First-principles data

At the r²SCAN+U level, scheelite-type TbCrO4 shows a bulk modulus B of 160 GPa. According to HSE06, Mg2V2O7 (space group C2/c) has a computed smallest direct gap of 4.98 eV, a D_calc of 2.95 g cm⁻³ and an energy relative to competing phases of -27 meV/atom. In the lab, Mg2V2O7 (triclinic, P-1) shows a density of 3.1 g/cm³ (observed density). At the perturbation theory (r²SCAN) level, thortveitite-type In2Ge2O7 shows an AMSET input high-frequency relative permittivity of 3.6. According to r²SCAN, on the structure from HSEsol, orthorhombic Ba3Al2As4 (space group Pnma) has an optical relative permittivity at the r²SCAN level of 8.56. At the AMSET without the carriers' screening of phonons (r²SCAN's bands fitted to HSE06's, with spin-orbit coupling) level, changchengite (BiIrS) shows a hole mobility at 600 K (AMSET) of 86 cm²/(V s), an AMSET power factor S²σ at optimal hole doping at 600 K of 53.6 μW/(cm K²), a S (AMSET, p = 10¹⁹ cm⁻³, T = 600 K) of 413 μV K⁻¹, a maximum p-type thermoelectric figure of merit at 600 K (assumed κ_L) of 1.62, a second-best-axis μ_p at 600 K computed with AMSET of 86 cm²/(V s) and a hole POP scattering rate at 600 K (undoped crystal) of 41.7 per ps. At the r²SCAN level, the (10-13) surface of ErZnAl (space group P63/mmc) shows an E_surf of 1.3 J m-2. According to r²SCAN, monoclinic ScZrRhSi2 (space group C2/m) has an E_f of -1.1 eV/atom. According to HSE06+D3, CuHgInTe3 (space group Cc) has a mean atomic volume of 30 Å3/atom.